{"formula": "gas-phase ligand exchange between ZrF4 and SiCl4 to form ZrClF3 and SiCl3F", "xc": "CCSD(T)//ωB97X-D3(BJ)", "remark": "not checked against measurements; part of the path wasn't followed, so the barrier may be higher; its basis overbinds saddles with such heavy atoms, so the barrier is probably too low", "transition-state enthalpy at 298 K (relative to the separated reactants, singlet path) [kJ/mol]": 45.2}
{"formula": "the gas-phase ligand exchange ReF6 + TiCl4 → ReClF5 + TiCl3F", "xc": "PW6B95-D3(BJ)//ωB97X-D3(BJ)", "remark": "not checked against measurements; strong spin-orbit coupling is left out", "transition-state enthalpy at 298 K (relative to the separated reactants, doublet path, step 2 of 2) [kJ/mol]": 43.6}
{"formula": "insertion channel of the gas-phase SiF2 + NiCl2 reaction leading to Ni(SiClF2)Cl", "xc": "PBE0-D3(BJ)//ωB97X-D3(BJ)", "remark": "the same calculation in ωB97M-V missed its lab check on activation energies", "transition-state enthalpy at 298 K (relative to the separated reactants, triplet path, step 2 of 2) [kJ/mol]": -111.0}
{"formula": "the gas-phase ligand exchange Ir(EtCp)(CO)2 + AlCl3 → IrCl(CO)2 + Al(EtCp)Cl2", "xc": "PBE0-D3(BJ)//ωB97X-D3(BJ)", "remark": "not checked against measurements", "transition-state enthalpy at 298 K (relative to the separated reactants, singlet path, step 2 of 2) [kJ/mol]": 17.8}
{"formula": "gas-phase ligand exchange between RhF6 and Zn(C2H5)2 to form Rh(C2H5)F5 and Zn(C2H5)F", "xc": "PBE0-D3(BJ)//ωB97X-D3(BJ)", "remark": "not checked against measurements", "transition-state enthalpy at 298 K (relative to the separated reactants, quartet path, step 2 of 2) [kJ/mol]": -356.3}
{"formula": "gas-phase ligand exchange Ru(EtCp)(dmpd) + AlCl3 → Ru(dmpd)Cl + Al(EtCp)Cl2", "case": "dmpd: 2,4-dimethylpentadienyl", "xc": "PBE0-D3(BJ)//ωB97X-D3(BJ)", "remark": "not checked against measurements; a lower saddle may exist", "transition-state enthalpy at 298 K (relative to the separated reactants, singlet path, step 1 of 2) [kJ/mol]": 23.4}
{"formula": "gas-phase addition of BCl3 to Ta((CH3)3CN)(N(CH3)2)3 giving Ta(BCl2NC(CH3)3)(N(CH3)2)3Cl", "xc": "r2SCAN-D4//ωB97X-D3(BJ)", "remark": "not checked against measurements; a lower saddle may exist", "transition-state enthalpy at 298 K (relative to the separated reactants, singlet path, step 1 of 2) [kJ/mol]": -6.5}
{"formula": "gas-phase ligand exchange between IrF6 and In(CH3)3 to form Ir(CH3)F5 and In(CH3)2F", "xc": "PBE0-D3(BJ)//ωB97X-D3(BJ)", "remark": "not checked against measurements; DFT didn't confirm the whole path; strong spin-orbit coupling is left out", "transition-state enthalpy at 298 K (relative to the separated reactants, quartet path, step 2 of 2) [kJ/mol]": -90.1}